DFT results

underdense amorphous InGaZnO4 of density 4.75 g/cm³, In atom (neighbours O at 2.10, 2.12, 2.16, 2.18 and 2.26 Å; nearest metal Zn at 2.88 Å; 2.52 Å from the defect) at an O vacancy (charge +1; the missing O was bonded to 3 In; nearest metals In at 2.1 Å, In at 2.3 Å, In at 2.5 Å, Ga at 3.2 Å and Zn at 3.6 Å) / r2SCAN (remark: a learned potential made the glass; it may ionize in a larger cell; this form is never the stable one in HSE06) / s-orbital spin population in the atom's PAW sphere: 0.023 electrons / p-orbital spin population in the atom's PAW sphere: 0.005 electrons / local d spin magnetization in the PAW sphere: 0.002 electrons